DFT results

PET-OMAD-S (machine-learned potential) run on cubic CuInRhZr (F-43m), (110)-oriented surface, thickness t = 4.5 Å finished: surface energy = 1.45 J/m2
EAM (force field) run on rhombohedral CoNi3 (R-3m), (11-20)-oriented surface, thickness t = 7.3 Å finished: surface energy = 2.11 J/m2
r²SCAN run on rhombohedral CdPb4S3Se2 (R3m), (11-20)-oriented surface, thickness t = 4.2 Å finished: surface energy = 0.20 J/m2
rev-vdW-DF2 run on monoclinic Ag2Pd3Sn (P2/m), (001)-oriented surface, thickness t = 20.8 Å (remark: doubtful: it includes the strain energy of another functional's geometry) finished: surface energy = 1.04 J/m2
PBEsol run on trigonal Ta2W (P-3m1), (0001)-oriented surface, thickness t = 8.5 Å finished: surface energy = 3.10 J/m2
HSE06 run on monoclinic Al8Mo2W (C2/m), (100)-oriented surface, thickness t = 9.0 Å (remark: doubtful: it includes the strain energy of another functional's geometry) finished: surface energy = 2.54 J/m2
PBEsol run on Ti3Ni2 (P4/mmm), (110) surface, 4.2 Å film finished: surface energy = 1.86 J/m2
r²SCAN run on monoclinic CdNaO2Rb (C2/c), (001)-oriented surface, thickness t = 4.8 Å finished: surface energy = 0.44 J/m2
PET-OMAD-S (machine-learned potential) run on orthorhombic ordered Hg0.6Zn0.4Se0.2Te0.8 (Imm2), (010)-oriented surface, thickness t = 6.6 Å finished: surface energy = 0.24 J/m2
r2SCAN+D3(BJ) run on Cu2SnP2 (P-3m1), (10-11) surface, 5.9 Å film finished: surface energy = 0.80 J/m2
rMS-RPBEl run on YNiGeSi (Cmcm), (001) surface, 8.0 Å film (remark: doubtful: it includes the strain energy of another functional's geometry) finished: surface energy = 1.24 J/m2
r2SCAN+rVV10 run on cubic FeRuSnZr (F-43m), (110)-oriented surface, thickness t = 8.9 Å (remark: doubtful: it includes the strain energy of another functional's geometry) finished: surface energy = 2.00 J/m2